{"compound": "Ag1 Hf1 S2 Se1 Tl1", "space_group": "P2₁/m", "method": "r2SCAN", "computed band gap [eV]": 0.94}
{"compound": "B1 Ca2 Ir1", "space_group": "R3m", "method": "r2SCAN+rVV10", "mean interband ε2 from 800 to 2500 nm": 17}